Simulation summary

compound  theory  smallest bond length between Ti of the adsorbate and N of the surface [Å]  shortest adsorbate-surface Ti-Ti bond length [Å]  smallest bond length between N of the adsorbate and Ti of the surface [Å]  smallest bond length between Cl of the adsorbate and Ti of the surface [Å]  longest titanium-nitrogen bond length in the adsorbate [Å]  adsorbate C–N bond length [Å]
Ti(N(CH3)2)2(HCl)NCl adsorbed on N/Ti-terminated TiN(100)  rev-vdW-DF2  2.02  2.78  1.84  2.60  2.19  1.47